DFT results

Task: estimate the r2SCAN meta-GGA result for the (10-10) surface of MgYRh [P-62m] (12.5 Å film).
Answer: surface energy 1.22 J/m²

Q: What does HSE06 hybrid DFT give for the (11-20) surface of Mg4Pt2GaSi [P-6m2] (10.8 Å film)?
A: The work function is 4.30 eV.

Task: estimate the r2SCAN meta-GGA result for Pt_Ni in ordered Hf0.5Ti0.5Ni2 [F-43m] (1 in 16).
Answer: lattice constant a 6.807 Å, mean distance from the doped site to its 6 nearest neighbours 2.499 Å and change in volume per atom 2.159 %

Task: estimate the HLE17 result for Ge_Al in double perovskite strontium aluminum niobate (1 in 4) (remark: doubtful).
Answer: net spin moment of the cell 1.028 μB

Task: estimate the HSE06 hybrid DFT result for Mg substituting for In in InBi [P4/nmm] (1 in 16) (remark: doubtful).
Answer: density of states within about 0.4 eV of the Fermi level 0.283 states/eV per atom

Q: What does r2SCAN+rVV10 give for the (10-11) Ir4Ni surface [R-3m] (9.3 Å film)?
A: The surface energy is 3.44 J/m².

Q: What does r2SCAN meta-GGA give for Ag_Pd (13-fold site) in Pd2Bi [P-62m] (1 in 18)?
A: The density of states within about 0.4 eV of the Fermi level is 0.476 states/eV per atom.

Task: estimate the r2SCAN meta-GGA result for Va_Hf (q = 0) (6-fold site) in Hf10PtSb5 [C2] (32-atom cell).
Answer: density of states within about 0.4 eV of the Fermi level 0.656 states/eV per atom

Q: What does DFT (PBEsol) give for Ni_Zn in Mg3Sc2Au2Zn [P-4m2] (1 in 4)?
A: The density of states within about 0.4 eV of the Fermi level is 0.505 states/eV per atom.

Q: What does HSE06 hybrid DFT give for the (010) surface of LaBiO2Se [P21/m] (6.1 Å film)?
A: The calculated band gap is 2.95 eV.

Q: What does SevenNet-l3i5 (machine-learned potential) give for YSc2Te4 [C2/m]?
A: The lowest optical phonon at the zone centre (negative if imaginary) is 54.56 cm⁻¹.

Task: estimate the DFT (PBEsol) result for the (11-20) surface of Au2SnSb [R-3m] (14.2 Å film).
Answer: density of states within about 0.2 eV of the Fermi level 0.495 states/eV per atom